Simulation summary

Crystal & Space group & Case & Functional & Remark & Result \\
\hline
ordered CdSe0.5Te0.5 & R3m & biaxial ε_∥ = +1.2%, (0001) plane & DFT (PBE) & - & energy relative to the unstrained cell 2.031 meV/atom; mean in-plane stress, positive in tension 0.815 GPa \\
SrPbTi2O6 & P4/mmm & -2% biaxial strain in the (001) plane & MACE-MPA-0+D3(BJ) (machine-learned potential) & - & energy relative to the unstrained cell 11.44 meV/atom; mean in-plane stress, positive in tension -7.854 GPa \\
GeSi2C2Sn & P3m1 & +2.4% biaxial strain in the (0001) plane & PET-MAD-S 1.6 (machine-learned potential) & - & energy relative to the unstrained cell 12.37 meV/atom; mean in-plane stress, positive in tension 5.173 GPa \\
EuBi2O4Br & P4/mmm & +2.4% equibiaxial strain in (001), other strain components zero & PET-OMat-S (machine-learned potential) & - & energy relative to the unstrained cell 13.60 meV/atom; mean in-plane stress, positive in tension 4.607 GPa \\
Ge2Sc2Te5 & P-3m1 & biaxial ε_∥ = -1%, (0001) plane & DFT (LDA) & - & energy relative to the unstrained cell 1.670 meV/atom; mean in-plane stress, positive in tension -0.968 GPa \\
ordered CsSn2Cl2.5Br2.5 & Cm & -1.2% uniaxial strain parallel to [100] & DFT (PBE) & - & energy relative to the unstrained cell 0.338 meV/atom; uniaxial stress, positive in tension -0.146 GPa \\
rock-salt lead selenide & Fm-3m & -1.6% uniaxial strain parallel to [110] & DFT (LDA) & - & energy relative to the unstrained cell 0.930 meV/atom; uniaxial stress, positive in tension -0.848 GPa \\
mercury telluride (HgTe) & P3221 & biaxial ε_∥ = +2.25%, (0001) plane & PBE+D3 & - & energy relative to the unstrained cell 5.154 meV/atom; mean in-plane stress, positive in tension 1.137 GPa \\
L10 AuCu & P4/mmm & biaxial ε_∥ = +1%, (001) plane & DFT (PBE) & doubtful: the k-mesh, or the interpolation on it, may be too coarse & energy relative to the unstrained cell 0.909 meV/atom; mean in-plane stress, positive in tension 1.062 GPa \\
magnesium cadmium sulfide MgCd2S3 & P63mc & biaxial ε_∥ = -1%, (10-10) plane & DFT (r2SCAN) & - & energy relative to the unstrained cell 1.391 meV/atom; mean in-plane stress, positive in tension -0.807 GPa \\
AgMg2GaSe4 & Pmn21 & +3.6% biaxial strain in the (010) plane & r²SCAN+D4 & - & energy relative to the unstrained cell 16.13 meV/atom; mean in-plane stress, positive in tension 2.818 GPa \\
Ag & R-3m & -3% uniaxial strain along [1-100] & DFT (LDA) & doubtful & energy relative to the unstrained cell 6.002 meV/atom \\
BaSbCl & Cc & +1.5% uniaxial strain parallel to [010] & DFT (PBE) & - & energy relative to the unstrained cell -1.542 meV/atom; uniaxial stress, positive in tension 0.108 GPa \\
Nb2WRuO8 & Cmm2 & -1% biaxial strain in the (001) plane & PET-OMat-S (machine-learned potential) & - & energy relative to the unstrained cell 2.058 meV/atom; mean in-plane stress, positive in tension -2.672 GPa \\
NiFe & P4/nmm & +1% biaxial strain in the (110) plane & PET-OMat-S (machine-learned potential) & - & energy relative to the unstrained cell 0.690 meV/atom; mean in-plane stress, positive in tension 0.949 GPa \\
ordered ZnS0.5Se0.5 & P3m1 & biaxial ε_∥ = +1.5%, (0001) plane & Stillinger-Weber (force field) & - & energy relative to the unstrained cell 4.005 meV/atom; mean in-plane stress, positive in tension 2.007 GPa \\
ordered WS1.5Se0.5 & - & free-standing 2D crystal, both in-plane lattice constants changed by +2% & PET-OMAD-S (machine-learned potential) & - & energy relative to the unstrained cell 12.35 meV/atom; mean in-plane stress, positive in tension 3.309 N/m \\
Bi2Sb2SeTe5 & - & sheet, +0.75% uniaxial strain along a shortest lattice vector & DFT (PBEsol) & - & energy relative to the unstrained cell 0.262 meV/atom; uniaxial stress, positive in tension 0.434 N/m \\
Mo4S3Se4Te & Cm & +0.8% uniaxial strain along [010] & PET-MAD-S 1.6+D3(BJ) (machine-learned potential) & - & energy relative to the unstrained cell 0.689 meV/atom; uniaxial stress, positive in tension 1.321 GPa \\
Mo-Ru-Cu-Al compound Mo2RuCuAl8 & Pmm2 & biaxial ε_∥ = -2%, (001) plane & PET-OMAD-S (machine-learned potential) & - & energy relative to the unstrained cell 13.60 meV/atom; mean in-plane stress, positive in tension -6.474 GPa \\
RbZn4As3 & P4/mmm & +0.8% uniaxial strain along [110] & DFT (PBEsol) & - & energy relative to the unstrained cell 0.124 meV/atom; uniaxial stress, positive in tension 0.303 GPa \\
ordered Ga1.5Al0.5O3 & Cm & under +1.5% shear between [100] and [010] & DFT (PBEsol) & - & energy relative to the unstrained cell 0.704 meV/atom; shear stress 1.480 GPa \\
vanadium molybdenum oxide V3MoO6 & R3 & biaxial ε_∥ = +2.4%, (0001) plane & PET-OMat-S (machine-learned potential) & - & energy relative to the unstrained cell 11.04 meV/atom; mean in-plane stress, positive in tension 6.642 GPa \\
Ta-V-Mn compound Ta2VMn & P2/m & biaxial ε_∥ = +2%, (001) plane & MACE-MPA-0 (machine-learned potential) & - & energy relative to the unstrained cell 11.31 meV/atom; mean in-plane stress, positive in tension 5.735 GPa \\
MgPbO2 & - & sheet, +3% biaxial strain in its plane & DFT (PBEsol) & - & energy relative to the unstrained cell 17.83 meV/atom; mean in-plane stress, positive in tension 2.405 N/m \\
ordered Ta1.5Nb0.5VN3 & P321 & +1.6% equibiaxial strain in (0001), other strain components zero & PET-OMat-S (machine-learned potential) & - & energy relative to the unstrained cell 11.97 meV/atom; mean in-plane stress, positive in tension 10.43 GPa \\
lead iodide (PbI2) & - & free-standing 2D crystal, both in-plane lattice constants changed by +2% & PBE+D3(BJ) & - & energy relative to the unstrained cell 3.027 meV/atom; mean in-plane stress, positive in tension 0.392 N/m \\
In5GaN6 & P3m1 & -3% uniaxial strain along [11-20] & PET-OMat-S (machine-learned potential) & - & energy relative to the unstrained cell 7.084 meV/atom; uniaxial stress, positive in tension -4.975 GPa \\
W3MoS3Se5 & P3m1 & -2% uniaxial strain along [11-20] & GFN1-xTB (tight binding) & - & energy relative to the unstrained cell 4.184 meV/atom; uniaxial stress, positive in tension -3.764 GPa \\
ordered Zn0.5Cd0.5S0.5Se0.5 & Pm & +1% uniaxial strain parallel to [010] & PET-OMAD-S+D3(BJ) (machine-learned potential) & - & energy relative to the unstrained cell 0.425 meV/atom; uniaxial stress, positive in tension 0.608 GPa \\
Mn2Fe2Co10NiPd & I4/mmm & biaxial ε_∥ = +2%, (001) plane & MACE-MPA-0 (machine-learned potential) & - & energy relative to the unstrained cell 2.995 meV/atom; mean in-plane stress, positive in tension 1.864 GPa \\
ordered Mg0.25Zn0.75O & Cm & +1% uniaxial strain parallel to [001] & SevenNet-l3i5 (machine-learned potential) & - & energy relative to the unstrained cell 0.435 meV/atom; uniaxial stress, positive in tension 1.136 GPa \\